- bare Al(111), C atom (in C4F4; bonded to F and 2 C; C-F 1.35 Å, C-C 1.35 to 1.45 Å) of reacted hexafluorobutadiene (split into 2 × F (on Al) and C4F4 (on Al)), coverage 0.91 per nm²: r2SCAN+rVV10 (remark: other products may be lower) height relative to the topmost heavy atom of the surface before adsorption 2.4 Å
- pristine AlN(10-10), C atom (bonded to O and W, and to N of the surface; C-O 1.33 Å, C-W 2.22 Å, C-surface N 1.35 Å) of intact adsorbed W(CO)6, coverage = 1.08/nm2: r2SCAN+rVV10 (remark: at best metastable, as a reacted form is lower; a bond of the surface opens) height relative to the topmost heavy atom of the surface before adsorption 1.3 Å
- clean (111) surface of iridium, Cl atom (bonded to W; Cl-W 2.35 Å) of intact adsorbed WCl6, coverage = 0.98/nm2: r2SCAN+rVV10 (remark: at best metastable, as a reacted form is lower) height relative to the topmost heavy atom of the surface before adsorption 4.8 Å
- hydroxylated m-HfO2(001) at a bridging OH coverage of 7.6 nm⁻², C atom (bonded to 3 F and C; C-F 1.33 to 1.37 Å, C-C 1.53 Å) of intact adsorbed hexafluoroacetylacetone (enol), coverage = 0.95/nm2: r2SCAN+rVV10 (remark: at best metastable, as a reacted form is lower) height relative to the topmost heavy atom of the surface before adsorption 2.6 Å